Calculated properties

* monoclinic HfO₂ in P2₁/c, monoclinic, nearest-neighbor Ti_Hf–Al_Hf pair, charge 0, spin 1/2, about C1 symmetry, nucleus: O with 1 Al at 1.85 Å and 2 Hf at 2.03 to 2.13 Å, 2.68 Å from the atom with the most spin: r2SCAN on HSE06 geometries (remark: a lower, rearranged state exists) ¹⁷O nuclear quadrupole coupling e²Qq/h -0.87 MHz, N↑ − N↓ in the atom's Voronoi cell 0.047 electrons
* hexagonal Si₂Ta in P6₂22, hexagonal, free-standing [0001] NW (diameter 0.47 nm), 8 atoms per repeat, as Ta3Si5, 300 K, current along the wire: PBEsol on rescaled r2SCAN geometries (remark: not checked against measurements) conductance in the ballistic limit (Fermi energy shifted by -0.2 eV) 2.97 G₀, conductance in the ballistic limit (Fermi energy shifted by -0.1 eV) 2.94 G₀, conductance in the ballistic limit (Fermi energy shifted by +0.1 eV) 1.05 G₀, conductance in the ballistic limit (Fermi energy shifted by +0.2 eV) 0.979 G₀
* Nb-alloyed KTaO₃ perovskite with 4 Nb on the Ta sublattice per 8 formula units, one quasi-random cell, stress-free: r2SCAN+rVV10 (remark: not checked against measurements) formation energy relative to 0.5 perovskite KTaO₃ + 0.5 perovskite KNbO₃ 8.7 meV per formula unit
* clean Si(111)(2×2), adatom–rest-atom model, C atom (in C2H5S; bonded to 2 H, C and S) of reacted EtSH (split into C2H5S (on Si) and H (on Si)), coverage 0.65 per nm²: r2SCAN ΔSCF on r2SCAN+rVV10 geometries (remark: its lab check passed, but had no case like this; the real surface's full reconstruction is left out; other products may be lower) BE(C 1s) relative to E_vac of the surface prior to adsorption (single-line experimental calibration) 289.90 eV
* the reaction CHCHCCO* → CHCHC* + CO* on Rh(100): r2SCAN+rVV10//rev-vdW-DF2 (remark: the same calculation in rev-vdW-DF2 missed its lab check) activation energy from the adsorbed reactant 0.51 eV
* cubic CNb in Fm3̄m, cubic, vacancy-mediated migration of silicon, on Nb's site, paired with a vacancy of Nb: optB86b-vdW on r2SCAN geometries (remark: not checked against measurements) solute–vacancy binding energy (positive = attractive) 0.02 eV
* (0001) face of wurtzite-structure ZnO after hydroxylation, carrying 5.6 OH bridges per nm², intact adsorbed SiH2I2, coverage 0.92 per nm²: r2SCAN on r2SCAN+rVV10 geometries (remark: the slab has an unscreened polarization field; at best metastable, as a reacted form is lower; a bond of the surface opens) change in the vacuum energy level from the adsorbate-free to the adsorbate-covered surface 2.22 eV
* bulk NiF2 in P42/mnm, etch reaction NiF2(s) + 2 HBr(g) → NiBr2(g) + 2 HF(g): rev-vdW-DF2//r2SCAN+rVV10 (remark: only r2SCAN+rVV10 has a lab check's verdict) energy change of the overall reaction per etched atom 1.00 eV
* clean Pt(111), ordered monolayer of the amine C12H27N (R-NH2 → RNH2*, R = dodecyl), 3.75 molecules per nm², 1 per cell: rev-vdW-DF2 (remark: this kind of calculation missed its lab check) height of the monolayer's topmost atom above that of the uncoated surface, excluding hydrogen atoms 12.1 Å
* N/Mo(211) with 4.1 N atoms nm⁻² adsorbed on the originally clean surface, reaction N(g) → N(surface), 0.97 nm² cell: rev-vdW-DF2//r2SCAN+rVV10 (remark: r2SCAN+rVV10 missed its lab check; a rebuilt layer, which a real surface needn't reach; r2SCAN+rVV10's magnetism here may be an artefact) coverage-averaged reaction energy, 0 → this coverage -6.74 eV
* thermal ALD of NiSi on Ni/Si-terminated NiSi(010) (axes b < a < c) from Ni(iPr-amd)2, then Si2Cl6, then H2, doses: 10 Pa for 2 s then 100 Pa for 10 s then 100 Pa for 10 s, with 5 s purges, iPr-amd: N,N'-diisopropylacetamidinate: a mean-field microkinetic model on optB88-vdW//rev-vdW-DF2 (worse than guessing on published processes) (remark: this model missed its lab check; growth from the precursor alone may be false; the precursor already loosens a ligand as it lands; the model has no sink for the precursor's carbon, so any that stays limits growth; saturation is unsure, as dense layers rebuild the surface; self-limited growth, off the film's composition, with solid Si3N4 favoured) net Ni growth per cycle at 300 °C 0.46 atoms/nm², net Si growth per cycle at 300 °C 0.23 atoms/nm²
* wurtzite AlN in P63mc, Be on Al's site next to C on N's site, in its lowest form at each charge: r²SCAN (remark: not checked against measurements) lowest eigenvalue of the elastic dipole tensor in charge state 0 (positive for lattice expansion) 0.1 eV, intermediate eigenvalue of the elastic dipole tensor in charge state 0 (positive for lattice expansion) 1.2 eV, P1 in the 0 charge state (elastic dipole principal values ordered P1 ≥ P2 ≥ P3, positive for dilatation of the crystal) 2.6 eV
* tetragonal MoSi₂ in I4/mmm, tetragonal, Cd dissolved, rich limits set by the pure elements or spontaneous vacancies, ignoring other compounds: RPBE on r2SCAN geometries (remark: the same calculation in r2SCAN missed its lab check; may not be converged with the cell's size; this route is in doubt) Q (V_Si mechanism, equilibrium, Mo-rich, from the most stable site) 2.24 eV, activation energy for Si-vacancy-mediated diffusion at equilibrium under Si-rich conditions, referenced to the most stable site 2.93 eV
* trigonal NTa₂ in P3̄m1, trigonal, free-standing [21̄1̄0] NW (diameter 1.15 nm), 24 atoms per repeat, as Ta16N8, 300 K, current along the wire: RPBE on rescaled r2SCAN geometries (remark: not checked against measurements) ballistic conductance Gb 5.28 G₀, ballistic Landauer conductance per cross-sectional area G/A 0.385 ×10¹⁵ S/m², area-normalized ballistic conductance relative to bulk 0.567, σ/σ_bulk (same constant τ) 0.227, majority-spin ballistic conductance fraction G_maj/(G_maj + G_min) 56 %
* the second transition state in the aqueous cleavage of the Si-O bond of Si(NH2)(OH)2-OSiH3 (a cluster model of silicon oxynitride) by HF2⁻ with NH4⁺, 3 further explicit waters, etchant at 1 mol/L, its parts already together, associative path; at this point: Si-F forms: B3LYP-D4/C-PCM interatomic distance r(Si-O) for the bond to the departing group 1.680 Å, imaginary frequency magnitude 104 1/cm, r(Si–F, forming) 2.528 Å, angle of the bond being formed to the leaving-group bond 167 deg
* GeO₂/Ge(001) structure after nitridation, O atom (bonded to 1 P at 1.64 Å and 1 Ge at 1.75 Å with an angle of 120°; bonded to the added P; 5.2 Å into the amorphous GeO2 from the interface) at a Ge dangling bond (backed by three O) with P in place of the Ge (charge 0; 5.1 Å into the amorphous GeO2 from the interface) in a stack: HSE06 ΔSCF (remark: atoms' shifts narrowly missed their lab check; one small model of the interface) EB − ⟨EB⟩ for O 1s (average taken inside the amorphous GeO₂ without the defect) 0.01 eV
* encounter complex in the gas-phase silyl-transfer reaction between MoI₄ and SiH₂Cl₂ yielding Mo(SiHCl₂)I₃ and HI, triplet: ωB97X-D3(BJ) entropy change from the isolated reactants at 298 K and 1 bar -135.9 J/(mol K), overall charge on the first reactant's atoms by Hirshfeld (stockholder) partitioning 0.02 e, summed atomic spin populations Σρ_spin of the reactant 1 fragment 1.99
* GaP (F-43m) with Te replacing 1.56% of the P atoms (3.9×10²⁰ cm⁻³), periodic array of neutral dopants, at the undoped r2SCAN lattice, no spin-orbit coupling: LAK on r2SCAN geometries (remark: not checked against measurements) doping-induced valence band edge shift (aligned at the host cores) -0.015 eV, unfolded spectral weight of the valence band maximum 99 %, Te share of the VB edge 1.5 %, ΔE_CBM (doped minus undoped, host cores aligned) -0.038 eV, remaining spectral weight at the bottom of the conduction band 97 %, Te contribution to the conduction band minimum 1.7 %
* polar orthorhombic (Pca21) Hf0.5Zr0.5O2 with Zn on 3.12% of the cation sites and compensating vacancies on 1.56% of the O sites, clamped to the polar phase's (001) plane at +2% biaxial strain, in its own lowest orientation, one quasi-random Zr16Hf15ZnO63 cell: GGA-PBEsol (remark: not checked against measurements) energy above the polar Pca2_1 film -13.5 meV per formula unit
* tetragonal HfO₄Si in I4₁/amd, tetragonal, nearest-neighbor V_O–Si_Hf pair, charge +1, spin 1/2, about Cs symmetry: DD-PBE0 on HSE06 geometries (remark: this charge is never the stable one) net spin magnetization summed over all Hf sites 0.07 electrons, net spin magnetization summed over all O sites 0.33 electrons, net spin magnetization summed over all Si sites 0.60 electrons
* 4H-SiC in P63mc, Cl on C's site next to interstitial F, 4H polytype, charge -1, spin 1/2, on the hexagonal site of C, about C1 symmetry, nucleus: C with 4 Si at 1.87 to 1.89 Å, 4.39 Å from the atom with the most spin: DD-PBE0 on HSE06 geometries carbon-13 contact hyperfine coupling 19.7 MHz, dipolar part of the ¹³C hyperfine interaction, (A∥ − A_iso)/2 1.55 MHz, N↑ − N↓ in the atom's Voronoi cell 0.015 electrons
* a-Hf₂Si₂O₅N₂, reaction Si-N + HCl → Si-Cl + H-N of one molecule with one Si-N bond, at one 1.7 Å bond picked for a low transition state, with the attacked Si bonded to 3 O and 1 N, and the leaving N to 2 Si and 2 Hf at angles of 88°, 121° and 142° to the bond: r2SCAN+rVV10 (remark: a learned potential made the glass) ΔE_ZPE (free gas + empty glass → pre-reactive complex) 0.05 eV
* the reaction HN(CH3)2* → N(CH3)2* + H* on Al-terminated NiAl(100): harmonic transition-state theory on optB88-vdW//rev-vdW-DF2 (remark: the same calculation in rev-vdW-DF2 missed its lab check on barriers) log10 of the forward rate coefficient in s⁻¹ at 200 °C 8.1, log10 of the forward rate coefficient in s⁻¹ at 300 °C 9.0, log10 of the forward rate coefficient in s⁻¹ at 400 °C 9.7, log10 kb (s⁻¹ per site, unit coverages) at 300 °C 1.7, log10 γ at 300 °C, γ = reaction probability per gas-surface collision 0.0
* hexagonal B₂Ta in P6/mmm, hexagonal, point defect Ga_B: r²SCAN (remark: not checked against measurements; the ideal crystal is unstable in this method) Ga impurity formation energy, referenced to bulk Ga and bulk B 3.87 eV
* cubic Ni in Fm3̄m, cubic, freestanding 0.73 nm (110) film, 6 atomic layers, 300 K, current along [1-10]: GGA-PBEsol (remark: not checked against measurements) width-normalized ballistic conductance at ΔEF = -0.2 eV 14.1 G₀/nm, width-normalized ballistic conductance at ΔEF = -0.1 eV 14.5 G₀/nm, width-normalized ballistic conductance at ΔEF = +0.1 eV 15.6 G₀/nm, width-normalized ballistic conductance at ΔEF = +0.2 eV 15.2 G₀/nm
* amorphous In-Ga-Zn-O (In:Ga:Zn = 1:3:6), O atom (of a hydroxyl; neighbours Zn at 2.01 Å (which has 4 O), Zn at 2.01 Å (4 O), Ga at 2.03 Å (5 O); H at 0.997 Å; 1.0 Å from the defect) at interstitial H (charge +1; as a hydroxyl; nearest metals Zn at 2.3 Å, Zn at 2.4 Å, Ga at 2.5 Å, Zn at 2.6 Å and Ga at 2.7 Å): HSE06 ΔSCF on r2SCAN geometries (remark: a learned potential made the glass; without the cell's charged background, about 0.2 eV higher per unit of positive charge) oxygen 1s core-level binding energy minus its mean value in the film without defects 1.04 eV
* reaction Ru(cymene)(chd)* → Ru(cyclo[C(CH(CH2)(CH3))CHCHC(CH3)CHCH])(chd)* + H* on Ru(10-15) precovered with 5.9 O per nm², 1.69 nm² cell, chd: 1,3-cyclohexadiene, cymene: p-cymene: RPBE//rev-vdW-DF2 (remark: the layer rearranges into a higher form than its reference, and a lower one may exist; the search may have missed a lower arrangement of the layer; the clean surface was searched harder than the layer) transition-state energy relative to that on the clean surface, both referenced to the gas phase 2.65 eV
* amorphous In₂O₃, In atom (neighbours O at 2.11, 2.14, 2.14, 2.19 and 2.35 Å; nearest metal In at 3.09 Å; 2.5 Å from the defect) at an O vacancy holding one H (charge 0; as H on metal; the missing O was bonded to 4 In; nearest metals In at 2.4 Å, In at 2.5 Å, In at 2.5 Å, In at 2.5 Å and In at 2.6 Å): LAK on r2SCAN geometries (remark: a learned potential made the glass; it may ionize in a larger cell; this form is never the stable one in HSE06) integrated s spin density within the atom's PAW sphere 0.016 electrons, p spin population ρp inside the atom's PAW sphere 0.021 electrons, d spin density integrated over the atom's PAW sphere 0.010 electrons
* Al(C₂H₅)₃* → Al(C₂H₅)₂* + C₂H₅* on the (110) face of RhAl, Al/Rh-terminated, with 3.0 PF₃ nm⁻² preadsorbed, 1.01 nm² cell: rev-vdW-DF2 (remark: the layer rearranges into a higher form than its reference, and a lower one may exist) d(Al–C) at the transition state for the bond being cleaved 2.78 Å, rigid-slab imaginary frequency at the first-order saddle point, given as a positive number 104 1/cm, q_Bader(ads) at the TS 0.35 e, ZPE(TS) − ZPE(reactant state) -0.03 eV
* the reaction IrF6* → IrF5* + F* on Si-terminated IrSi(011) (axes b < a < c) precovered with 19.1 Ir per nm², 1.57 nm² cell: r2SCAN+rVV10//rev-vdW-DF2 (remark: the same calculation in rev-vdW-DF2 missed its lab check on clean surfaces' barriers; the surface itself rearranges) activation energy from the adsorbed reactant 0.30 eV, saddle-point energy with respect to the gaseous reactant -2.70 eV
* chlorine interstitial (Cl_i) in a-In-Ga-Zn-O with In:Ga:Zn = 2:1:1, mean over sites, Fermi level at the conduction band minimum, against ½Cl2: HISS (remark: a learned potential made the glass; not checked against measurements) energy of formation for charge state -1 -1.39 eV
* amorphous In-Ga-Zn-O (In:Ga:Zn = 3:2:1), O atom (bonded to 1 In and 2 Ga; 3.12 Å from the defect) at interstitial H (charge +1; as a hydroxyl; nearest metals Ga at 2.5 Å, In at 2.7 Å, Zn at 2.8 Å, Ga at 3.1 Å and In at 3.1 Å): HSE06 on r2SCAN geometries (remark: such values missed their lab check; a learned potential made the glass; includes a lasting rearrangement of the glass) ¹⁷O quadrupole coupling constant (C_Q) 4.01 MHz